Computed values

With r2SCAN, against HSE06's band edges, we obtain for interstitial Cu in SiO2 (space group C2/c) a donor energy level below the bottom of the conduction band of 1.81 eV, an energy of the defect's acceptor level (E_VBM = 0) of 5.94 eV and a trap depth of the deepest defect level, relative to the nearest band edge of 1.81 eV.